Simulation summary

We ran r2SCAN-D4//ωB97X-D3(BJ) on the gas-phase dissociative ionization e⁻ + SiCl2(NHtBu) → SiCl2 + NHtBu⁺ (rearranged) + 2 e⁻ (remark: not checked against measurements) and found that its reaction threshold energy from thermochemistry at 0 K is 7.68 eV.
When AlN in the flat-layer P6_3/mmc-type hexagonal structure (planarity imposed), with Mg on 4.17% and Zr on 4.17% of cation sites (0 GPa, Al44Mg2Zr2N48 quasirandom supercell, single configuration) is calculated with HSE06 on r2SCAN+rVV10 geometries (remark: not checked against measurements), the valence-band maximum relative to that of the wurtzite phase, aligned at the anions is 1.06 eV and the conduction band edge position relative to the wurtzite conduction band edge, aligned at the anions is 0.01 eV.